Calculated properties

Formula, Case, Method, Remark, Result
Yb-substituted polar orthorhombic HfO2 with Yb on 12.5% of cation sites and 3.12% of the O sites vacant to compensate it, "fully relaxed, one Hf28Yb4O62 SQS, uniform switching through the tetragonal P4_2/nmc structure", r2SCAN+rVV10, 4f levels left out, cell volume per cation at the saddle point 33.51 Å3; calculated energy gap (at the transition state) 4.54 eV
zb-AlN:Yb with Yb on 4.17% of cation sites, "fully relaxed, single Al46Yb2N48 SQS", r2SCAN+rVV10, -, volume/cation 21.26 Å3
t-phase Hf0.5Zr0.5O2 (P42/nmc) with 9.38% Ni (cation-site basis) and 4.69% compensating O vacancies (O-site basis), "fully relaxed, single Zr15Hf14Ni3O61 SQS", r2SCAN+rVV10, "the tetragonal cell is distorted, and is tetragonal only on average", "volume/cation 32.69 Å3; total magnetic moment of the cell (spin only, ferromagnetic initialization) 6 Bohr magnetons"
tetragonal (P42/nmc) Hf0.5Zr0.5O2 with Y on 6.25% of the cation sites and compensating vacancies on 1.56% of the O sites, "clamped to the polar phase's (001) plane at -3% biaxial strain, in its own lowest orientation, one quasi-random Hf15Zr15Y2O63 cell", r2SCAN+rVV10, -, volume/cation 32.66 Å3; mean in-plane stress (tensile positive) -9.4 GPa